Formula	Symmetry	System	Functional	Remark	Result
hexagonal LuOs<sub>2</sub>	#194	r2SCAN-relaxed structure	r2SCAN + SOC + Boltzmann transport with a constant mean free path	the same calculation in r2SCAN missed its lab check; a component's sign depends on the scattering that is assumed; so anisotropic that a polycrystal's value can lie far from the mean	ordinary R<sub>H</sub> at 295 K (H ∥ a, low-field limit, negative if electron-like) -0.031 ×10⁻¹⁰ m³/C; normal Hall coefficient at 295 K in a weak magnetic field parallel to c (negative for n-type conduction) -0.842 ×10⁻¹⁰ m³/C; 295 K ordinary Hall coeff. (low field, avg. over directions, − for electrons, + for holes) -0.301 ×10⁻¹⁰ m³/C
parkerite-type Bi<sub>2</sub>Ni<sub>3</sub>Se<sub>2</sub>	-	DFT structure at the r2SCAN level, a axis longest and c shortest	PBEsol + Boltzmann transport with a constant mean free path	the same calculation in r2SCAN missed its lab check	295 K ordinary Hall coeff. (low field, avg. over directions, − for electrons, + for holes) 0.286 ×10⁻¹⁰ m³/C
NiAs-type platinum monobismuthide	-	-	RPBE + Boltzmann transport with electron-phonon scattering	the same calculation in r2SCAN missed its lab check on Hall coefficients for a constant mean free path	ordinary R<sub>H</sub> at 295 K (H ∥ a, low-field limit, negative if electron-like) -1.08 ×10⁻¹⁰ m³/C; normal Hall coefficient at 295 K in a weak magnetic field parallel to c (negative for n-type conduction) -0.918 ×10⁻¹⁰ m³/C; 295 K ordinary Hall coeff. (low field, avg. over directions, − for electrons, + for holes) -1.03 ×10⁻¹⁰ m³/C; phonon-limited μ<sub>H</sub> at 295 K (from directional averages) 8.3 cm² V⁻¹ s⁻¹
tetragonal ZnZr<sub>2</sub>	#139	r2SCAN-relaxed structure	LAK + Boltzmann transport with a constant relaxation time	the same calculation in r2SCAN missed its lab check on Hall coefficients for a constant mean free path; the lattice has imaginary phonons at 295 K in one or more functionals	ordinary R<sub>H</sub> at 295 K (H ∥ a, low-field limit, negative if electron-like) -3.67 ×10⁻¹⁰ m³/C; normal Hall coefficient at 295 K in a weak magnetic field parallel to c (negative for n-type conduction) -2.97 ×10⁻¹⁰ m³/C; 295 K ordinary Hall coeff. (low field, avg. over directions, − for electrons, + for holes) -3.44 ×10⁻¹⁰ m³/C
tetragonal HfNi<sub>4</sub>P<sub>2</sub>	#136	r2SCAN-relaxed structure	LAK + Boltzmann transport with a constant relaxation time	the same calculation in r2SCAN missed its lab check on Hall coefficients for a constant mean free path	ordinary R<sub>H</sub> at 295 K (H ∥ a, low-field limit, negative if electron-like) 1.12 ×10⁻¹⁰ m³/C; normal Hall coefficient at 295 K in a weak magnetic field parallel to c (negative for n-type conduction) 2.67 ×10⁻¹⁰ m³/C; 295 K ordinary Hall coeff. (low field, avg. over directions, − for electrons, + for holes) 1.64 ×10⁻¹⁰ m³/C
orthorhombic NiPTa	#62	r2SCAN-relaxed structure, b < a < c	r2SCAN + Boltzmann transport with a constant relaxation time	this method missed its lab check on Hall coefficients for a constant mean free path	ordinary R<sub>H</sub> at 295 K (H ∥ a, low-field limit, negative if electron-like) 7.23 ×10⁻¹⁰ m³/C; low-field Hall coefficient R<sub>0</sub> for H ∥ b at T = 295 K 28.4 ×10⁻¹⁰ m³/C; normal Hall coefficient at 295 K in a weak magnetic field parallel to c (negative for n-type conduction) -18.1 ×10⁻¹⁰ m³/C; 295 K ordinary Hall coeff. (low field, avg. over directions, − for electrons, + for holes) 5.84 ×10⁻¹⁰ m³/C
hexagonal LaNiP	#194	r2SCAN-relaxed structure	PBEsol + Boltzmann transport with a constant relaxation time	the same calculation in r2SCAN missed its lab check on Hall coefficients for a constant mean free path; so anisotropic that a polycrystal's value can lie far from the mean	ordinary R<sub>H</sub> at 295 K (H ∥ a, low-field limit, negative if electron-like) 8.62 ×10⁻¹⁰ m³/C; normal Hall coefficient at 295 K in a weak magnetic field parallel to c (negative for n-type conduction) 8.68 ×10⁻¹⁰ m³/C; 295 K ordinary Hall coeff. (low field, avg. over directions, − for electrons, + for holes) 8.64 ×10⁻¹⁰ m³/C
hexagonal niobium diboride	-	-	PBEsol + Boltzmann transport with electron-phonon scattering	the same calculation in r2SCAN missed its lab check on Hall coefficients for a constant mean free path	ordinary R<sub>H</sub> at 295 K (H ∥ a, low-field limit, negative if electron-like) -1.06 ×10⁻¹⁰ m³/C; normal Hall coefficient at 295 K in a weak magnetic field parallel to c (negative for n-type conduction) -0.582 ×10⁻¹⁰ m³/C; 295 K ordinary Hall coeff. (low field, avg. over directions, − for electrons, + for holes) -0.901 ×10⁻¹⁰ m³/C; phonon-limited μ<sub>H</sub> at 295 K (from directional averages) 11 cm² V⁻¹ s⁻¹
LaPt2B2C	I4/mmm	r2SCAN structure	r2SCAN + Boltzmann transport with a constant mean free path	this method missed its lab check	ordinary R<sub>H</sub> at 295 K (H ∥ a, low-field limit, negative if electron-like) -2.04 ×10⁻¹⁰ m³/C; normal Hall coefficient at 295 K in a weak magnetic field parallel to c (negative for n-type conduction) -3.31 ×10⁻¹⁰ m³/C; 295 K ordinary Hall coeff. (low field, avg. over directions, − for electrons, + for holes) -2.46 ×10⁻¹⁰ m³/C
half-Heusler MgPdSb	F-43m	r2SCAN structure	LAK + Boltzmann transport with a constant relaxation time	the same calculation in r2SCAN missed its lab check on Hall coefficients for a constant mean free path	ordinary low-field Hall coefficient R<sub>H</sub> at 295 K (negative for electrons) 1.76 ×10⁻¹⁰ m³/C
D019 Ir<sub>3</sub>W	-	r2SCAN-relaxed structure	r2SCAN + Boltzmann transport with a constant relaxation time	this method missed its lab check on Hall coefficients for a constant mean free path; a component's sign depends on the scattering that is assumed	ordinary R<sub>H</sub> at 295 K (H ∥ a, low-field limit, negative if electron-like) 1.30 ×10⁻¹⁰ m³/C; normal Hall coefficient at 295 K in a weak magnetic field parallel to c (negative for n-type conduction) 5.13 ×10⁻¹⁰ m³/C; 295 K ordinary Hall coeff. (low field, avg. over directions, − for electrons, + for holes) 2.58 ×10⁻¹⁰ m³/C
tetragonal Ga<sub>5</sub>Ni	#140	r2SCAN-relaxed structure	r2SCAN + SOC + Boltzmann transport with a constant mean free path	the same calculation in r2SCAN missed its lab check; the mean Hall coefficient's sign depends on the scattering that is assumed; so anisotropic that a polycrystal's value can lie far from the mean	ordinary R<sub>H</sub> at 295 K (H ∥ a, low-field limit, negative if electron-like) 0.503 ×10⁻¹⁰ m³/C; normal Hall coefficient at 295 K in a weak magnetic field parallel to c (negative for n-type conduction) -4.89 ×10⁻¹⁰ m³/C; 295 K ordinary Hall coeff. (low field, avg. over directions, − for electrons, + for holes) -1.29 ×10⁻¹⁰ m³/C